First-principles data

DFT-LDA run on NdLuO3 perovskite, Pnma, stress-free, axes apc ≤ bpc ≤ cpc (remark: not checked against measurements) finished: average bond angle at the anions bridging octahedra = 140.3 degrees, maximum angular distortion of the unit cell from 90° = 2.5 degrees
GGA-PBEsol run on Sr5Ti4O13 member of the Ruddlesden-Popper homologous series, stress-free, space group Ccc2, the ideal Ruddlesden-Popper cell's axes a ≤ b (remark: not checked against measurements) finished: average bond angle at the anions bridging octahedra = 175.0 degrees
DFT-LDA run on perovskite cell of 8 CaTiO3 units with co-substitution of 2 Ca by La and 2 Ti by Ga, one quasirandom cell at its zero-stress lattice parameters, Pm space group, pseudocubic axes ordered a ≤ b ≤ c (remark: not checked against measurements; the perovskite cell's tilts and polarity may come from its cation order) finished: average bond angle at the anions bridging octahedra = 154.6 degrees, maximum angular distortion of the unit cell from 90° = 0.6 degrees
GGA-PBEsol run on Ba2ZrO4 member of the Ruddlesden-Popper homologous series, fully relaxed, space group P42/ncm, axes of the ideal Ruddlesden-Popper cell with a ≤ b (remark: not checked against measurements; functionals give different space groups) finished: average bond angle at the anions bridging octahedra = 177.5 degrees
r2SCAN+rVV10 run on CaZrO3 perovskite, Pnma, stress-free, axes apc ≤ bpc ≤ cpc (remark: not checked against measurements) finished: average bond angle at the anions bridging octahedra = 144.9 degrees, maximum angular distortion of the unit cell from 90° = 2.0 degrees
GGA-PBEsol run on perovskite BaTiO3 with 2 Ca for Ba in 8 formula units, one quasi-random cell, stress-free, space group P4mm, pseudocubic axes a ≤ b ≤ c (remark: not checked against measurements; the perovskite cell's tilts and polarity may come from its cation order) finished: average bond angle at the anions bridging octahedra = 172.1 degrees
r2SCAN+rVV10 run on perovskite cell of 8 SrHfO3 units with 4 of its strontium atoms replaced by calcium, one quasirandom cell at its zero-stress lattice parameters, Pm space group, pseudocubic axes ordered a ≤ b ≤ c (remark: not checked against measurements; the perovskite cell's tilts and polarity may come from its cation order) finished: average bond angle at the anions bridging octahedra = 151.4 degrees, maximum angular distortion of the unit cell from 90° = 1.0 degrees
GGA-PBEsol run on GdAlO3 perovskite, Pnma, stress-free, axes apc ≤ bpc ≤ cpc (remark: not checked against measurements) finished: average bond angle at the anions bridging octahedra = 154.1 degrees, maximum angular distortion of the unit cell from 90° = 1.1 degrees
r2SCAN+rVV10 run on perovskite NdAlO3, stress-free, space group R-3c, pseudocubic axes a ≤ b ≤ c (remark: not checked against measurements; functionals give different space groups) finished: average bond angle at the anions bridging octahedra = 164.7 degrees, maximum angular distortion of the unit cell from 90° = 0.4 degrees
r2SCAN+rVV10 run on perovskite cell of 8 BaTiO3 units with 4 of its barium atoms replaced by calcium, one SQS supercell at zero stress, Pmm2 symmetry, apc ≤ bpc ≤ cpc (remark: not checked against measurements; the perovskite cell's tilts and polarity may come from its cation order) finished: average bond angle at the anions bridging octahedra = 164.4 degrees
DFT-LDA run on perovskite SrTiO3 with 4 Ca for Sr in 8 formula units, one quasi-random cell, (001) film clamped to the lattice of LaNiO3, space group Pm, pseudocubic axes a ≤ b (remark: not checked against measurements; the perovskite cell's tilts and polarity may come from its cation order; for one orientation of the dopants) finished: average bond angle at the anions bridging octahedra = 159.5 degrees, maximum angular distortion of the unit cell from 90° = 0.1 degrees
r2SCAN+rVV10 run on KTaO3 perovskite, stress-free, space group Pm-3m, pseudocubic axes a ≤ b ≤ c (remark: not checked against measurements) finished: average bond angle at the anions bridging octahedra = 180.0 degrees
DFT-LDA run on perovskite LaYO3, stress-free, space group Pnma, pseudocubic axes a ≤ b ≤ c (remark: not checked against measurements) finished: average bond angle at the anions bridging octahedra = 139.0 degrees, maximum angular distortion of the unit cell from 90° = 1.9 degrees